Computed values

compound & case & theory & remark & result \\
\hline
hydroxylated α-cristobalite SiO$_2$(101) (single silanols, 4.9 OH/nm²) & band of the rock of CH3 bonded to N (mixed with the N-C stretch of CH3 bonded to N; antisymmetric deformation of CH3 bonded to N; the highest in wavenumber of 3 such; one mode per cell) at the reacting site after the step O-Hf(C5H5)(NMe2)2* → O-HfH(C5H5)(NMe2)* + MeN=CH2 (earlier: HfCp(NMe2)3 binds at O-H and loses NMe2 as HNMe2), cell area 1.6 nm² & r²SCAN+rVV10 & such values missed their lab check in r2SCAN+rVV10; the product may have lower forms & harmonic frequency ω 1286 1/cm \\
amorphous In-Ga-Zn oxide (In:Ga:Zn = 2:1:3) & O atom (bonded to 1 In and 3 Zn; 2.60 Å from the defect) at interstitial H (charge -1; as H on metal; nearest metals Zn at 1.7 Å, In at 1.8 Å, Zn at 2.7 Å, Zn at 2.8 Å and Zn at 3.0 Å) & r²SCAN & such values missed their lab check; a learned potential made the glass; usually not the lowest form at this charge; includes a lasting rearrangement of the glass & electric quadrupole coupling constant C_Q of the O-17 nucleus -1.99 MHz; quadrupolar asymmetry 0.83 \\
amorphous SiBCN with 8 at.% H (Si$_{28}$B$_{24}$N$_{54}$C$_8$H$_{10}$ model) & reaction B-C + CH3OH → B-OCH3 + H-C of one molecule with one B-C bond, at one 1.55 Å bond picked as typical, with the attacked B bonded to 2 N and 1 C, and the leaving C to 2 B and 2 Si at angles of 99°, 111° and 118° to the bond, in the product & r²SCAN+rVV10 & the glass is a bond-switching model & QTAIM charge of the attacked B center 2.32 e; AIM charge on the departing carbon atom -2.15 e; net atomic charge of the molecule's O from Bader analysis -1.39 e; Bader charge q(H) of the transferred atom 0.04 e \\
t-Hf$_{0.5}$Zr$_{0.5}$O$_2$ (101) slab in vacuum (P42/nmc, 6 cation layers) & indexed on a 3.6 × 3.6 × 5.2 Å cell, Hf and Zr in alternate planes, bare, doped with 1 Y for Hf and 1 interstitial H per 45 Å² cell, dopants in the second cation layer & r²SCAN on r²SCAN+rVV10 geometries & not checked against measurements; the doped film is only metastable & solution energy, taking up bixbyite Y$_2$O$_3$ and H$_2$O and giving off monoclinic HfO$_2$ -0.266 eV per Y; doping-induced shift of the dopant-side vacuum level relative to the far-side vacuum level 0.03 eV \\
hydroxylated HfO$_2$ (monoclinic) (-111), 2.3 terminal + 2.3 bridging OH/nm^2 & reaction O-H* + VCl4 → O-VCl3* + HCl (first ligand exchange), 1.31 nm² surface cell & rev-vdW-DF2//r²SCAN+rVV10 & r2SCAN+rVV10 missed its lab check on barriers; a higher saddle may lie on the way; a lower path may exist; no saddle was found; other bonds change too; the path ends above the lowest product, and the step's own rise may be far lower & overall energy barrier including desorption (largest rise from any state to a later one) 1.75 eV \\
AlCl₂I* → AlClI* + Cl* over the clean Al-terminated D023-ZrAl₃(110) surface & - & RPBE//rev-vdW-DF2 & this method puts whole depositions too far uphill & energy change of the surface reaction, each species adsorbed on its own -0.16 eV \\
corundum (Al$_2$O$_3$) & Ga–H defect pair (Ga$_{\mathrm{Al}}$–H$_{\mathrm{i}}$), charge 0, spin 1/2, about C3 symmetry, nucleus: O with 4 Al at 1.87 to 1.99 Å and 1 H at 2.02 Å, 2.02 Å from the atom with the most spin, mean of 3 alike & HSE06 & this charge is never the stable one & isotropic ¹⁷O HFCC -36.4 MHz; anisotropic ¹⁷O hyperfine coupling constant b (A∥ = a + 2b) -9.25 MHz; oxygen-17 quadrupole coupling constant (QCC) 2.20 MHz; η$_{EFG}$ 0.50; integrated spin magnetization in the atom's Voronoi volume 0.050 electrons; PAW-sphere s spin population of the atom 0.004 electrons \\
N-doped Pca2₁ Hf$_{0.5}$Zr$_{0.5}$O$_2$ with N substituting on 3.12% of the anion sublattice and compensating O vacancies on 1.56% of O sites & (001) layer biaxially strained by -2%, one Hf$_{16}$Zr$_{16}$O$_{61}$N$_2$ quasirandom cell, no configurational averaging & r²SCAN+rVV10 & not checked against measurements & calculated band gap E$_g$ (counting any defect levels) 3.8 eV \\